MgLa4Cu (P4/mmm) was studied in GGA-PBEsol, where its ρλ product along [001] equals 15.21 10⁻¹⁶ Ω m², its Voigt-Reuss-Hill Poisson ratio ν_VRH equals 0.280, its polycrystalline P-wave velocity equals 2.840 km s⁻¹, its polycrystalline transverse sound velocity equals 1.570 km s⁻¹ and its ΘD (elastic) equals 170.9 K. rhombohedral Y-Cu-Au compound YCuAu₄ (No. 160) was studied in r²SCAN, where its ρλ product along [001] equals 20.79 10⁻¹⁶ Ω m². Within r²SCAN, tetragonal Sc-Zn-Ga compound Sc₃Zn₂Ga (No. 123) is found to have a ρλ product along [001] of 15.55 10⁻¹⁶ Ω m². Within r²SCAN, TaCu2Al3 (P4/mmm) (on the lattice of TaCu2Zn3) is found to have a ρλ product along [001] of 17.81 10⁻¹⁶ Ω m².